When the (100) facet of δ-Ni2Si (b < a < c setting), Ni-terminated, with adsorbed NO (simulation cell of 1.05 nm² in the surface plane) is calculated with rev-vdW-DF2 (remark: not checked against measurements; the surface itself rearranges; at best metastable in rev-vdW-DF2), the average binding energy per adsorbate at 15.3 per nm², with negative meaning bound is -1.28 eV.
We ran PBEsol ΔSCF on r²SCAN+rVV10 geometries on a C atom (bonded to 3 H and C) of intact adsorbed EtOH on dehydrated amorphous SiO2 with strained, exposed Si sites and 1.4 free OH/nm² (θ = 0.69 nm⁻²) (remark: not checked against measurements; one small patch, and a learned potential made the glass; the surface is metastable, as it has a lower form) and found that its core-level C 1s binding-energy shift (relative to C bonded to 3 H and C in gaseous EtOH) is 0.59 eV.
When an O atom (bonded to 2 In and 2 Zn; 3.53 Å from the defect) at interstitial H (charge -1; as a hydroxyl; nearest metals In at 2.5 Å, In at 2.5 Å, In at 2.8 Å, Zn at 2.8 Å and In at 3.0 Å) in a-InGaZnO4 (cooling rate 270 K/ps) is calculated with r²SCAN (remark: not checked against measurements; a learned potential made the glass; metals trap two of the electrons, and in HSE06 such forms are almost never as stable as charge +1; without the cell's charged background, about 0.2 eV higher per unit of positive charge; with the core hole its sign may differ), the ΔEB(O 1s, initial state) with respect to the pristine-film O average is -0.03 eV and the O 1s binding energy shift without final-state effects, relative to the same atom in the absence of the defect is -0.39 eV.
When an adlayer of CH2CHCH2 on Ru(0001) (1.02 nm² cell) is calculated with rev-vdW-DF2, the adlayer formation energy per adsorbate at 6.9/nm², with gaseous CH4 and H2 as reference states is 2.88 eV.
We ran r²SCAN+rVV10 on a gain peak (mostly the antisymmetric deformation of CH3 bonded to N; the lower in wavenumber of 2 such) in the infrared difference spectrum (after less before, reacting groups only, field normal to the surface, 20 cm-1 line width) of the step N-H* + SiMe3(NMe2) → N-SiMe2(NMe2)* + CH4 on β-Si3N4(0001) with 6.0 NH2 and 6.0 NH per nm² (1.5 nm² cell) (remark: such values missed their lab check in r2SCAN+rVV10; the product may have lower forms) and found that its harmonic frequency is 1461 cm^-1.
We ran r²SCAN on interstitial H at the coincidence interface of Si-terminated CoSi2(111) with N-terminated wurtzite AlN(000-1) (1 solute per 1.10 nm², 9:13 surface unit cell match, twist angle 13.9°, AlN strain 0.7% and 0.7%) (remark: this method missed its lab check; an idealized interface, with no sites tried inside the AlN; the conductor would break within itself first; includes a transfer of charge that parted faces wouldn't have) and found that its Rice-Wang change in work of separation per solute atom, solute on the AlN fracture surface (negative if embrittling) is -2.14 eV and its change in ideal work of separation per unit area on solute segregation, solute remaining on the AlN surface is -0.31 J/m^2.
When a Si dangling bond (backed by three N) with added S near the interface of SiO2 on Si3N4 (d_int = 2.0 Å (in a-Si3N4, from interface #1)) is calculated with TASK (remark: one site in one model; the glass itself may hold the carrier; a lower structure may be missing; the passivant also bonds to other atoms; the same calculation in HSE06 missed its lab check), the ε(+1/0) − E_VBM, a-Si3N4 is 0.15 eV.
When the reaction Si-O + H2O → Si-OH + H-O of one molecule with one Si-O bond in amorphous Si36O75H6 cell representing SiO2 with one OH per six silicon atoms (post-reaction structure for one scissile bond (1.64 Å, chosen for a low TS), attacked Si center bound to 4 O, leaving-group O to 2 Si at 120° to the scissile bond) is calculated with r²SCAN+rVV10 (remark: the glass is a bond-switching model), the Bader charge on Si at the site of attack is 3.27 e, the Bader effective charge of the departing O atom is -1.51 e, the Bader charge of the molecule-derived O is -1.48 e and the Bader charge on the transferred H atom is 0.69 e.
When an O atom (bonded to 3 In and 1 Ga; 3.43 Å from the defect) at interstitial H (charge -1; as H on metal; nearest metals Ga at 1.7 Å, In at 1.7 Å, Ga at 2.6 Å, In at 2.9 Å and In at 3.4 Å) in a-InGaO (In:Ga = 3:1) is calculated with r²SCAN (remark: not checked against measurements; a learned potential made the glass; usually not the lowest form at this charge; includes a lasting rearrangement of the glass; without the cell's charged background, about 0.2 eV higher per unit of positive charge; with the core hole its sign may differ), the ΔEB(O 1s, initial state) with respect to the pristine-film O average is 0.26 eV and the O 1s binding energy shift without final-state effects, relative to the same atom in the absence of the defect is -0.01 eV.
We ran LDA on rock salt AlN with Y on 33.3% of the cation sites (stress-free, one quasi-random Al32Y16N48 cell) (remark: the same calculation in r2SCAN+rVV10 missed its lab check) and found that its energy difference from the wurtzite phase, E − E_wurtzite is 211.7 meV per formula unit.
We ran r²SCAN+rVV10 on SiCl4 adsorbed on a free monolayer of h-BN (coverage 0.74 per nm², intact) (remark: not checked against measurements) and found that its adsorbate binding energy Eb (more negative = stronger binding) is -0.36 eV.
We ran HSE06 on r²SCAN geometries on a Ga atom (bonded to 4 O; 2.65 Å from the defect) at interstitial H (charge -1; as H on metal; nearest metals In at 1.8 Å, Ga at 2.6 Å, Zn at 2.7 Å, Zn at 2.7 Å and In at 2.7 Å) in non-crystalline In–Ga–Zn oxide with [In]:[Ga]:[Zn] = 2:1:1 (remark: such values missed their lab check; a learned potential made the glass; usually not the lowest form at this charge; includes a lasting rearrangement of the glass; the sign means little, as η is near 1) and found that its nuclear quadrupole coupling constant C_Q of ⁷¹Ga is -13.0 MHz.